First-principles data

CaPtCN (P4/nmm) | HISS | mean density of states in a window of roughly ±0.2 eV centred on E$_F$ 0.162 states/eV per atom